formula; space group; system; method; result
KGaC₂O₆; R3̄; -; MACE-MPA-0+D3(BJ) (machine-learned potential); "Hill-averaged shear modulus G_H 29.89 GPa; polycrystalline Young's modulus (Hill) 76.98 GPa; single-crystal elastic constant C11 155.9 GPa; single-crystal elastic constant C12 40.81 GPa; single-crystal elastic constant C13 38.22 GPa; single-crystal elastic constant C33 58.71 GPa"
Sc₃RuIr₂Al₃; P6̄2m; ε_[0001] = -2.4%, uniaxial; r2SCAN meta-GGA; mean atomic volume 17 A^3/atom
Ba₃CaLa₂N₄; Pm; under an applied pressure of 3 GPa; r2SCAN meta-GGA; "unit cell dimension a 6.479 angstrom; unit cell dimension b 3.735 angstrom; lattice constant c 10.19 angstrom; mass density 5.408 g/cm^3; mean NN distance 2.572 angstrom; minimum first-shell coordination distance d_min of La 2.587 angstrom"
HfZrSbP; P6̄m2; -; DFT (PBEsol); mean atomic volume 20 A^3/atom
FeIn₂SnO₆; R3̄; ferromagnetic (101̄0) planes stacked antiferromagnetically; HSE06 hybrid DFT; net magnetization 0.0 μB/atom
CsNaPdSe₂; Imm2; -; r2SCAN meta-GGA; calculated band-gap energy 1.0 eV
Ga₄S₄SeTe; C2/m; -; DFT (PBEsol); E_f -0.2 eV atom⁻¹
NbV3CN3; P3m1; -; OFR2; "mean density of states in a window of roughly ±0.2 eV centred on E_F 0.440 states/eV per atom; degree of spin polarisation around E_F -19.66 %; highest spin moment of any atom 0.813 μB"